Crystal, Space group, System, Method, Remark, Net spin moment of the cell [μB], Largest spin moment on one atom [μB]
In4Al2As5Sb, P3m1, "neutral In-on-As antisite (site 1 of 5), 36-atom cell", PBEsol, "doubtful: the moment doesn't fit the electron count, so bands are partly filled on this k-mesh", 0.782, 0.106
Mg2Cd3ZnSe6, Cm, "neutral vacant Mg site (VMg) (site 1 of 2), 36-atom simulation cell", r²SCAN+D4, "doubtful: the moment doesn't fit the electron count, so bands are partly filled on this k-mesh", 1.251, 0.208
Ba3SiO, Imma, "neutral vacant O site (VO), 30-atom simulation cell", r²SCAN+rVV10, "doubtful: the moment doesn't fit the electron count, so bands are partly filled on this k-mesh", 1.033, 0.029
SiSn, I-4, "Co substituting for Si (next to 4 Si), 1 in 15", PBEsol, "doubtful: the moment doesn't fit the electron count, so bands are partly filled on this k-mesh", 0.630, 0.273
Ba2SrCr2O8, R3m, "neutral O vacancy (site 4 of 4), 26-atom cell", HISS, -, 6, 2.250
CsVN2, Fd-3m, "neutral vacant vanadium site (Va_V), 32-atom simulation cell", vdW-DF, doubtful, 0.321, 0.043
CaSn2O5, Cmcm, "neutral vacant Sn site (VSn), 48-atom simulation cell", TPSS, -, 2, 0.732
Hg3Zn5FeSe9, P31m, pair in the middle configuration, MS-PBEl, -, 8.011, 3.416
InAl3As4, P3m1, "neutral As vacancy (site 2 of 4), 32-atom cell", LDA, "doubtful: the moment doesn't fit the electron count, so bands are partly filled on this k-mesh", 0.711, 0.040
Cs3IrO4, I4/mmm, "Cl at the O position (ClO), 1 of 16 replaced", r2SCAN, -, 7, 0.791
calcium wolframate, C2/c, "Ta at the W position (TaW), 1 of 4 replaced", PBEsol, doubtful: it relaxed to a cell whose proportions differ from the given one's by over 8%, 1, 0.128
V3GaO8, Cm, "Ti substituting for V (site 1 of 3), 11.1% Ti", LDA, -, 4.935, 0.902